DFT results

ωB97M-V//ωB97X-D3(BJ) predicts that the dissociative attachment of a free electron to PtCl(CO)2 (gas phase, products Pt(CO)2⁻ and Cl) (remark: not checked against measurements) has a thermochemical threshold energy at 0 K of 1.31 eV.

r²SCAN predicts that an O vacancy in amorphous Ga-Zn oxide (Ga:Zn = 2:1) (remark: a learned potential made the glass; not checked against measurements; the RPA puts such levels lower in energy) has a standard deviation over sites of the transition level (+2/0) of 0.29 eV, a standard deviation over sites of the transition level (+2/0, after any downhill hop at each charge) of 0.33 eV and a standard deviation over sites of the transition level (+2/0, with both charges kept at one site) of 0.28 eV.

r²SCAN gives a-SiO2/a-InGaZnO4 interface with a nearby oxygen vacancy (1.3 Å into the amorphous InGaZnO4 from interface 1, total charge 0, reaction: the O vacancy + H2 → 2 H on its cations) (remark: one path at one site in one model; not checked against measurements) a forward barrier of 0.62 eV, a reverse barrier of 0.84 eV and a reaction energy (final less initial state) of -0.22 eV.

r2SCAN+rVV10 predicts that an S atom (in OS; bonded to O, and to 2 Ru of the surface) of reacted SOCl2 (split into OS (on Ru) and 2 × Cl (on Ru)) on bare Ru(0001) (coverage 0.99 per nm²) (remark: other products may be lower) has a bond length S-O of 1.61 Å, a bond length S-Ru (to the surface) of 2.31 Å and a height above the adsorbate-free surface's top heavy atom of 1.9 Å.